| Compound | Symmetry | Functional | Remark | Formation energy referenced to the Pmc21 phases of LaInSe2 and LaAlSe2 [meV per atom] |
|---|---|---|---|---|
| La4AlIn3Se8 | Cm | TM | doubtful: it includes the strain energy of another functional's geometry | 2.718 |